Relaxed structures from a DFT study of the etch step (*N)3SiF + CH3F(g) → (*N)2SiF2 + *N(CH3) (CH3F breaking the Si-N back bond) on amorphous Si3N4 with 4.3 F and 4.3 NH per nm²

They can include metastable forms, forms that only their symmetry keeps from distorting, and reference structures, such as a clean host or a free molecule. Many lattices were held, and may come from another functional. Learned potentials proposed many of the starting structures, and made any amorphous part.

A slab (1 C, 6 F, 21 H, 41 N and 31 Si atoms), relaxed in r2SCAN+rVV10 with the first 39 atoms held:
100
Lattice="10.7284 0 0 0.5929 10.8538 0 0 0 25" pbc="T T F"
H 2.188 4.547 6
H 5.754 2.33 6.18
H 10.494 4.261 6.169
H 3.997 7.335 6.398
H 6.981 8.052 6.418
H 3.483 2.948 6.589
H 6.258 10.457 6.727
H 5.228 4.859 6.786
Si 1.007 4.577 6.898
H 1.956 8.568 7.009
H 10.335 1.802 7.179
N 3.734 6.919 7.282
Si 5.192 1.868 7.478
N 3.711 2.662 7.536
N 8.811 6.255 7.483
H 2.967 10.382 7.474
N 5.474 0.144 7.553
H 8.732 0.884 7.606
H 11.187 8.916 7.608
N 0.959 6.191 7.706
Si 7.428 7.49 7.714
N 8.138 0.096 7.828
Si 4.791 5.75 7.882
Si 2.231 7.385 7.867
N 10.335 8.554 8.019
N 1.193 3.546 8.275
Si 10.277 6.88 8.401
N 3.258 10.443 8.433
Si 10.619 2.415 8.501
N 6.178 6.616 8.522
Si 6.697 0.455 8.707
N 6.376 2.136 8.839
Si 2.889 3.427 8.774
Si 9.291 9.658 8.783
Si 8.696 4.95 8.914
N 7.897 8.588 8.904
N 9.094 3.269 8.985
N 3.942 4.813 9.137
N 2.371 7.853 9.543
Si 2.268 0.798 9.619
N 0.544 1.139 9.562
Si 3.483 9.263 9.637
Si 7.495 3.033 9.817
N 9.795 5.96 9.792
N 7.269 4.739 9.883
N 3.084 2.269 10.001
N 4.98 8.639 10.026
Si 6.639 8.916 10.037
Si 6.419 6.199 10.211
N 7.105 10.531 10.344
N 9.644 10.517 10.312
Si 3.923 5.099 10.826
N 3.427 10.565 10.811
Si 10.525 0.258 10.892
Si 1.954 7.074 11.111
N 7.057 7.577 11.067
N 5.008 6.294 11.24
N 2.295 5.342 11.281
N 7.786 2.449 11.422
Si 10.017 5.754 11.46
Si 8.428 10.331 11.516
Si 3.66 2.457 11.626
N 4.644 3.806 11.638
Si 4.688 7.946 11.636
N 0.96 9.682 11.619
N 11.095 7.057 11.745
N 10.496 4.111 11.83
N 3.026 7.998 12.147
N 4.749 1.272 12.211
Si 9.421 2.745 12.235
N 10.48 1.362 12.255
Si 1.429 4.245 12.342
Si 4.381 10.707 12.269
Si 10.634 8.571 12.44
N 8.952 8.858 12.371
Si 6.465 1.741 12.489
H 4.993 4.093 12.547
N 8.707 6.023 12.535
Si 7.919 7.511 12.504
N 2.211 2.711 12.567
N 5.274 9.271 12.612
N 7.392 0.389 12.891
Si 2.129 9.365 12.858
Si 1.27 1.399 13.202
H 8.633 5.404 13.333
N 2.928 10.846 13.313
H 5.534 9.152 13.584
F 6.303 2.778 13.694
F 8.977 3.052 13.736
F 1.404 4.935 13.785
F 7.032 7.561 13.835
H 7.888 10.723 13.753
N 0.859 8.79 13.879
H 0.963 8.095 14.606
F 0.811 1.782 14.67
F 5.242 0.074 15.014
H 3.748 1.426 15.265
C 4.606 1.041 15.816
H 5.328 1.831 16.019
H 4.284 0.552 16.735

A slab (1 C, 6 F, 21 H, 41 N and 31 Si atoms), relaxed in r2SCAN+rVV10 with the first 39 atoms held:
100
Lattice="10.7284 0 0 0.5929 10.8538 0 0 0 25" pbc="T T F"
H 2.188 4.547 6
H 5.754 2.33 6.18
H 10.494 4.261 6.169
H 3.997 7.335 6.398
H 6.981 8.052 6.418
H 3.483 2.948 6.589
H 6.258 10.457 6.727
H 5.228 4.859 6.786
Si 1.007 4.577 6.898
H 1.956 8.568 7.009
H 10.335 1.802 7.179
N 3.734 6.919 7.282
Si 5.192 1.868 7.478
N 3.711 2.662 7.536
N 8.811 6.255 7.483
H 2.967 10.382 7.474
N 5.474 0.144 7.553
H 8.732 0.884 7.606
H 11.187 8.916 7.608
N 0.959 6.191 7.706
Si 7.428 7.49 7.714
N 8.138 0.096 7.828
Si 4.791 5.75 7.882
Si 2.231 7.385 7.867
N 10.335 8.554 8.019
N 1.193 3.546 8.275
Si 10.277 6.88 8.401
N 3.258 10.443 8.433
Si 10.619 2.415 8.501
N 6.178 6.616 8.522
Si 6.697 0.455 8.707
N 6.376 2.136 8.839
Si 2.889 3.427 8.774
Si 9.291 9.658 8.783
Si 8.696 4.95 8.914
N 7.897 8.588 8.904
N 9.094 3.269 8.985
N 3.942 4.813 9.137
N 2.371 7.853 9.543
N 0.519 1.179 9.644
Si 3.493 9.253 9.635
Si 2.237 0.782 9.653
Si 7.467 3.051 9.793
N 9.81 5.958 9.788
N 7.27 4.749 9.858
N 3.05 2.269 10.001
N 4.999 8.634 10.014
Si 6.659 8.908 10.041
Si 6.442 6.203 10.204
N 9.67 10.443 10.316
N 7.121 10.525 10.335
Si 3.949 5.083 10.833
N 3.43 10.544 10.833
Si 10.473 0.311 10.968
Si 2.004 7.065 11.139
N 7.117 7.559 11.053
N 5.035 6.283 11.235
N 7.695 2.525 11.4
N 2.336 5.313 11.355
Si 10.086 5.765 11.447
Si 8.438 10.302 11.516
Si 3.706 2.442 11.574
N 4.713 3.779 11.582
Si 4.718 7.926 11.616
N 0.412 7.093 11.736
N 10.545 4.093 11.789
N 0.995 9.811 11.766
N 4.796 1.245 12.103
N 3.072 8.028 12.146
Si 9.305 2.874 12.19
Si 4.51 10.644 12.2
N 10.097 1.371 12.298
Si 6.454 1.763 12.445
Si 1.461 4.149 12.393
N 9.007 8.859 12.422
H 5.036 4.05 12.508
N 8.771 6.012 12.518
Si 7.975 7.497 12.499
Si 10.711 8.591 12.496
N 5.421 9.217 12.542
N 2.357 2.662 12.669
N 7.313 0.37 12.848
Si 2.224 9.424 12.925
H 8.719 5.418 13.336
H 5.566 9.082 13.539
N 3.262 10.741 13.463
C 10.081 0.799 13.668
F 6.282 2.743 13.687
F 8.844 3.332 13.655
F 1.359 4.822 13.84
F 7.083 7.51 13.828
H 7.896 10.776 13.751
H 9.961 10.842 13.785
H 0.313 0.389 13.939
N 0.988 8.719 13.924
Si 2.521 1.535 13.993
H 9.836 1.56 14.404
H 1.153 7.945 14.554
F 3.871 1.854 14.764
F 1.439 1.828 15.102

A slab (1 C, 6 F, 21 H, 41 N and 31 Si atoms), relaxed in r2SCAN+rVV10 with the first 39 atoms held:
100
Lattice="10.7284 0 0 0.5929 10.8538 0 0 0 25" pbc="T T F"
H 2.188 4.547 6
H 5.754 2.33 6.18
H 10.494 4.261 6.169
H 3.997 7.335 6.398
H 6.981 8.052 6.418
H 3.483 2.948 6.589
H 6.258 10.457 6.727
H 5.228 4.859 6.786
Si 1.007 4.577 6.898
H 1.956 8.568 7.009
H 10.335 1.802 7.179
N 3.734 6.919 7.282
Si 5.192 1.868 7.478
N 3.711 2.662 7.536
N 8.811 6.255 7.483
H 2.967 10.382 7.474
N 5.474 0.144 7.553
H 8.732 0.884 7.606
H 11.187 8.916 7.608
N 0.959 6.191 7.706
Si 7.428 7.49 7.714
N 8.138 0.096 7.828
Si 4.791 5.75 7.882
Si 2.231 7.385 7.867
N 10.335 8.554 8.019
N 1.193 3.546 8.275
Si 10.277 6.88 8.401
N 3.258 10.443 8.433
Si 10.619 2.415 8.501
N 6.178 6.616 8.522
Si 6.697 0.455 8.707
N 6.376 2.136 8.839
Si 2.889 3.427 8.774
Si 9.291 9.658 8.783
Si 8.696 4.95 8.914
N 7.897 8.588 8.904
N 9.094 3.269 8.985
N 3.942 4.813 9.137
N 2.371 7.853 9.543
Si 2.247 0.784 9.648
N 0.528 1.16 9.619
Si 3.487 9.254 9.635
Si 7.465 3.046 9.778
N 9.783 5.978 9.784
N 7.269 4.739 9.856
N 3.048 2.268 10.025
N 4.989 8.615 9.981
Si 6.655 8.905 10.054
Si 6.445 6.191 10.198
N 7.11 10.532 10.343
N 9.665 10.482 10.346
Si 3.905 5.08 10.828
N 3.409 10.539 10.855
Si 10.478 0.345 10.977
N 7.135 7.538 11.034
Si 1.951 7.075 11.079
N 2.254 5.346 11.199
N 5.039 6.246 11.222
N 7.651 2.515 11.387
Si 10.01 5.855 11.45
Si 8.419 10.336 11.54
Si 4.699 7.889 11.574
Si 3.534 2.412 11.693
N 4.49 3.789 11.737
N 11.088 7.172 11.676
N 10.448 4.209 11.818
N 0.991 9.873 11.847
N 3.051 7.952 12.104
N 4.712 1.252 12.193
Si 9.22 2.944 12.169
Si 4.516 10.593 12.206
N 10.207 1.539 12.253
Si 1.388 4.312 12.311
N 8.968 8.902 12.448
N 5.502 9.174 12.431
Si 6.39 1.777 12.467
Si 7.924 7.547 12.522
Si 10.673 8.637 12.513
N 2.056 2.696 12.613
H 4.858 4.084 12.634
N 8.737 6.084 12.565
N 7.313 0.416 12.871
Si 2.229 9.295 12.937
Si 0.737 1.874 13.397
H 8.72 5.476 13.374
H 5.683 9.041 13.422
N 3.393 10.414 13.501
F 8.658 3.35 13.607
F 6.197 2.758 13.709
F 1.484 5.133 13.682
H 7.473 0.049 13.797
F 7.028 7.558 13.852
N 0.963 8.641 13.932
F 0.234 3.015 14.389
F 0.818 0.717 14.459
H 1.091 7.797 14.478
C 3.837 10.46 14.897
H 4.684 9.787 15.096
H 3.555 0.623 15.159
H 3.027 10.177 15.569

A slab (1 C, 6 F, 21 H, 41 N and 31 Si atoms), relaxed in r2SCAN+rVV10 with the first 39 atoms held:
100
Lattice="10.7284 0 0 0.5929 10.8538 0 0 0 25" pbc="T T F"
H 2.188 4.547 6
H 5.754 2.33 6.18
H 10.494 4.261 6.169
H 3.997 7.335 6.398
H 6.981 8.052 6.418
H 3.483 2.948 6.589
H 6.258 10.457 6.727
H 5.228 4.859 6.786
Si 1.007 4.577 6.898
H 1.956 8.568 7.009
H 10.335 1.802 7.179
N 3.734 6.919 7.282
Si 5.192 1.868 7.478
N 3.711 2.662 7.536
N 8.811 6.255 7.483
H 2.967 10.382 7.474
N 5.474 0.144 7.553
H 8.732 0.884 7.606
H 11.187 8.916 7.608
N 0.959 6.191 7.706
Si 7.428 7.49 7.714
N 8.138 0.096 7.828
Si 4.791 5.75 7.882
Si 2.231 7.385 7.867
N 10.335 8.554 8.019
N 1.193 3.546 8.275
Si 10.277 6.88 8.401
N 3.258 10.443 8.433
Si 10.619 2.415 8.501
N 6.178 6.616 8.522
Si 6.697 0.455 8.707
N 6.376 2.136 8.839
Si 2.889 3.427 8.774
Si 9.291 9.658 8.783
Si 8.696 4.95 8.914
N 7.897 8.588 8.904
N 9.094 3.269 8.985
N 3.942 4.813 9.137
N 2.371 7.853 9.543
Si 2.247 0.784 9.648
N 0.528 1.16 9.618
Si 3.488 9.254 9.635
Si 7.465 3.046 9.778
N 9.783 5.979 9.784
N 7.269 4.739 9.856
N 3.048 2.268 10.025
N 4.989 8.615 9.981
Si 6.655 8.905 10.054
Si 6.445 6.191 10.198
N 7.11 10.532 10.342
N 9.665 10.482 10.346
Si 3.905 5.08 10.828
N 3.409 10.539 10.856
Si 10.478 0.347 10.977
N 7.136 7.538 11.033
Si 1.951 7.077 11.079
N 2.254 5.348 11.2
N 5.039 6.247 11.222
N 7.651 2.516 11.388
Si 10.01 5.856 11.45
Si 8.418 10.337 11.54
Si 4.698 7.89 11.575
Si 3.533 2.412 11.693
N 4.489 3.789 11.737
N 11.088 7.174 11.676
N 10.449 4.211 11.819
N 0.991 9.875 11.848
N 3.051 7.953 12.105
N 4.712 1.252 12.194
Si 9.219 2.946 12.169
Si 4.516 10.593 12.207
N 10.207 1.542 12.251
Si 1.388 4.312 12.312
N 8.966 8.904 12.449
N 5.502 9.175 12.43
Si 6.391 1.778 12.468
Si 7.923 7.548 12.521
Si 10.672 8.638 12.514
N 2.056 2.696 12.613
H 4.859 4.085 12.634
N 8.736 6.084 12.566
N 7.315 0.419 12.871
Si 2.228 9.297 12.938
Si 0.735 1.874 13.396
H 8.724 5.479 13.376
H 5.686 9.041 13.421
N 3.394 10.415 13.502
F 8.659 3.351 13.607
F 6.195 2.76 13.709
F 1.485 5.133 13.683
H 7.45 0.035 13.794
F 7.025 7.558 13.851
N 0.962 8.641 13.932
F 0.235 3.015 14.389
F 0.81 0.715 14.455
H 1.091 7.795 14.475
C 3.842 10.458 14.897
H 3.619 0.605 15.14
H 4.649 9.741 15.108
H 3.017 10.235 15.573

A slab (1 C, 6 F, 21 H, 41 N and 31 Si atoms), relaxed in r2SCAN+rVV10 with the first 39 atoms held:
100
Lattice="10.7284 0 0 0.5929 10.8538 0 0 0 25" pbc="T T F"
H 2.188 4.547 6
H 5.754 2.33 6.18
H 10.494 4.26 6.169
H 3.997 7.335 6.398
H 6.981 8.052 6.418
H 3.483 2.948 6.589
H 6.258 10.457 6.727
H 5.228 4.858 6.786
Si 1.007 4.578 6.898
H 1.956 8.568 7.009
H 10.335 1.802 7.178
N 3.734 6.919 7.282
Si 5.192 1.868 7.478
N 3.711 2.662 7.536
N 8.811 6.255 7.483
H 2.967 10.382 7.474
N 5.474 0.144 7.553
H 8.732 0.884 7.606
H 11.187 8.916 7.608
N 0.959 6.191 7.706
Si 7.428 7.49 7.714
N 8.138 0.096 7.828
Si 4.791 5.75 7.882
Si 2.231 7.385 7.867
N 10.335 8.554 8.019
N 1.193 3.546 8.276
Si 10.277 6.88 8.401
N 3.258 10.443 8.433
Si 10.619 2.415 8.501
N 6.178 6.616 8.522
Si 6.696 0.455 8.708
N 6.376 2.136 8.84
Si 2.89 3.427 8.774
Si 9.291 9.658 8.783
Si 8.696 4.95 8.914
N 7.897 8.588 8.904
N 9.094 3.269 8.985
N 3.942 4.813 9.137
N 2.371 7.853 9.543
N 0.519 1.18 9.645
Si 3.493 9.253 9.635
Si 2.237 0.783 9.652
Si 7.467 3.051 9.794
N 9.81 5.958 9.788
N 7.269 4.749 9.858
N 3.051 2.269 10.001
N 4.999 8.634 10.014
Si 6.659 8.908 10.041
Si 6.442 6.203 10.204
N 9.671 10.442 10.316
N 7.121 10.525 10.335
Si 3.95 5.083 10.833
N 3.43 10.544 10.832
Si 10.473 0.31 10.968
Si 2.004 7.064 11.138
N 7.116 7.559 11.053
N 5.035 6.283 11.234
N 7.696 2.525 11.401
N 2.336 5.313 11.354
Si 10.086 5.765 11.446
Si 8.439 10.302 11.516
Si 3.707 2.443 11.573
N 4.714 3.779 11.582
Si 4.719 7.926 11.616
N 0.413 7.092 11.735
N 10.546 4.093 11.789
N 0.995 9.81 11.767
N 4.796 1.245 12.103
N 3.072 8.028 12.146
Si 9.305 2.874 12.191
Si 4.509 10.643 12.2
N 10.097 1.37 12.299
Si 6.454 1.762 12.445
Si 1.461 4.149 12.392
N 9.007 8.858 12.422
H 5.036 4.051 12.508
N 8.771 6.012 12.518
Si 7.975 7.497 12.499
Si 10.711 8.59 12.495
N 5.422 9.218 12.543
N 2.357 2.662 12.666
N 7.313 0.369 12.848
Si 2.224 9.423 12.927
H 8.718 5.417 13.335
H 5.565 9.083 13.539
N 3.261 10.741 13.462
C 10.076 0.794 13.668
F 6.282 2.741 13.688
F 8.845 3.331 13.656
F 1.36 4.821 13.84
F 7.084 7.51 13.829
H 7.892 10.775 13.751
H 9.958 10.836 13.779
H 0.307 0.386 13.943
N 0.988 8.716 13.924
Si 2.518 1.536 13.99
H 9.825 1.553 14.404
H 1.153 7.936 14.547
F 3.866 1.855 14.765
F 1.433 1.831 15.095
